{"compound": "Mg4 Mn1 N8 Ta3", "space_group": "R-3m", "method": "r2SCAN meta-GGA", "sizes of spin moments (with spin-orbit coupling, Mn) [μB]": 3.84, "net spin moment (with spin-orbit coupling) [μB per formula unit]": 4.36}
{"compound": "Ba2 O6 Rh1 Zn1", "space_group": "Fm-3m", "method": "r2SCAN meta-GGA", "theoretical least direct gap [eV]": 0.49}